Simulation summary

Formula  Space group  Theory  Result
CaZn2GaGe  Imm2  r2SCAN  Ge 4s orbital occupancy per atom 1.5; band center ε_4s − E_F of occupied Ge states -9.01 eV; Ge 4p orbital occupancy per atom 3.7; band center ε_4p − E_F of occupied Ge states -3.23 eV
NiIr2  Immm  r2SCAN  real part of the relative permittivity at 633 nm -24; optical dielectric constant (imaginary part, 633 nm) 40